| Crystal | Space group | System | Theory | Remark | Result |
|---|---|---|---|---|---|
| orthorhombic Hf5TaRu6(001) | Immm | 20.3 Å film | HSE06 hybrid DFT | - | work function 4.31 eV |
| GaAl7P8 | P3m1 | neutral P vacancy (site 2 of 8), 48-atom cell, from the pure elements | HSE06 hybrid DFT | doubtful: it includes the strain energy of another functional's geometry | E_form 4.64 eV |
| 2H-NbS2 | - | Se_Nb defect, 1 in 8 | DFT-LDA | doubtful: the cells may differ in a second way, such as a distortion that only some of them made, so their differences needn't come from the stated change | density of electronic states g(E) within roughly 0.4 eV on either side of the Fermi level 0.566 states/eV per atom |
| cubic BaIn2O4 | Fd-3m | - | GGA-PBEsol | - | me* 0.30 m_e |
| hexagonal LaRh6Ge4 | P-6m2 | Si_Ge defect (9-fold site), 12.5% Si | PBEsol+SOC | - | density of electronic states g(E) within roughly 0.4 eV on either side of the Fermi level 0.406 states/eV per atom |
| Ta2NbRu4Co5 | Pm | neutral Ta vacancy (next to 6 Co and 6 Ru), 24-atom cell, from the pure elements | GGA-PBEsol | - | E_form 4.58 eV |
| tetragonal RuNi2Al3(101) | P4/mmm | 11.2 Å film | HSE06 hybrid DFT | doubtful: it includes the strain energy of another functional's geometry | surface energy γ 2.63 J m⁻² |
| rhombohedral Pt2PdIn4(10-11) | R-3m | 10.8 Å film | r2SCAN meta-GGA | - | surface energy γ 0.80 J m⁻² |
| tetragonal Ti2VAu | P4/mmm | Pt_Au defect, 1 in 8 | HISS | - | density of electronic states g(E) within roughly 0.4 eV on either side of the Fermi level 0.724 states/eV per atom |
| CdMgHg2S3Se | Pm | - | r2SCAN meta-GGA | - | calculated bandgap energy 0.65 eV |
| β-Ga2O3 | C2/m | Fe_Ga defect (6-fold site), 1 in 16 | SCAN+rVV10 | - | total magnetic moment per cell 5 μ_B; maximum spin magnetic moment on a single atom 4.154 μ_B |
| monoclinic Rb2HOCl(010) | P21/m | 4.4 Å film | HSE12s | - | calculated bandgap energy 4.73 eV |
| tetragonal YbAu2(110) | I4/mmm | 7.8 Å film | SG4 | doubtful | density of electronic states g(E) within roughly 0.2 eV on either side of the Fermi level 0.287 states/eV per atom |
| monoclinic Ca4PtAu | C2/c | - | GGA-PBEsol | - | E_f -0.65 eV per atom |
| orthorhombic SrCuO2 | - | Rb_Sr defect, 25% Rb | HSEsol | - | density of electronic states g(E) within roughly 0.4 eV on either side of the Fermi level 0.130 states/eV per atom |
| triclinic Pt5Cu4 | P1 | Zn_Cu defect (site 1 of 4), 1 in 16 | HSE03 | - | density of electronic states g(E) within roughly 0.4 eV on either side of the Fermi level 0.557 states/eV per atom |
| rhombohedral Cd2Zn3S2Se3(11-20) | R3m | 4.0 Å film | r2SCAN meta-GGA | - | surface energy γ 0.32 J m⁻² |
| cubic MgTiIrRh | F-43m | Mg_Ir× defect, 32-atom cell | r2SCAN meta-GGA | - | mean radial displacement of the defect's first coordination shell (positive outward) 0.061 Å; max. displacement of host atoms 0.085 Å |
| Zr3AlC2 MAX phase | - | Pd_Al defect, 1 in 6 | GGA-PBEsol | - | substitution energy E_sub 0.06 eV |
| monoclinic Ge9Si5 | Cm | Si_Ge× defect (site 8 of 9), 42-atom cell, Si-rich | r2SCAN+rVV10 | doubtful: it includes the strain energy of another functional's geometry | E_form 0.04 eV |
| 2H-Ge | - | N_Ge defect, 1 in 48 | HSE06 hybrid DFT | - | calculated electronic gap between occupied and empty levels 0.000 eV |
| tetragonal LaRhGa(100) | P4/nmm | 8.6 Å film | mBEEF | - | density of electronic states g(E) within roughly 0.2 eV on either side of the Fermi level 0.679 states/eV per atom |
| Al2S3 | R-3 | neutral Li interstitial, 70-atom cell, Al-rich | GGA-PBEsol | - | E_form -0.47 eV |
| VPt2S4Te2 | C2/m | sheet, 2 layers | MS0 | doubtful: the cells may differ in a second way, such as a distortion that only some of them made, so their differences needn't come from the stated change | work function 4.97 eV |
| orthorhombic K3Na2I5 | Immm | S_I defect (next to 4 K and 2 Na), 1 in 15 | r2SCAN+D3(BJ)-ATM | - | total magnetic moment per cell 1 μ_B; maximum spin magnetic moment on a single atom 0.813 μ_B |
| monoclinic Ta7WC4 | Pm | vanadium incorporated on the Ta sublattice (site 5 of 7), 1 in 14 | PET-OMAD-S (machine-learned potential) | - | substitution energy E_sub 0.32 eV |
| triclinic Cu4ZnCdGe2S4Te4 | P1 | - | PBEsol+D3(BJ) | - | E_f -0.26 eV per atom |
| orthorhombic Sc2BiSbO8 | Cmmm | - | DFT-LDA | - | calculated min. direct gap 0.554 eV |
| trigonal Nb2CN(11-20) | P3m1 | 4.6 Å film | GGA-PBEsol | - | surface energy γ 2.96 J m⁻² |
| La2PdAgGe2 | P-6m2 | (11-20) surface, 8.8 Å film | WC | - | work function 3.61 eV |
| Ga4PAs3 | Pm | Te substituting for As (site 5 of 6), 1 in 12 | r2SCAN meta-GGA | - | lattice constant a 6.900 Å; b lattice parameter 4.025 Å; c lattice constant 13.24 Å; average distance from the impurity site to the 4 nearest atoms 2.673 Å; per-atom volume change ΔV/V0 2.443 % |
| monoclinic In5Al3P3As5 | Pm | Sb_As defect (site 5 of 5), 1 in 10 | GW (G0W0 from PBE) | - | calculated max. energy gap near EF 1.249 eV; calculated electronic gap between occupied and empty levels 1.249 eV |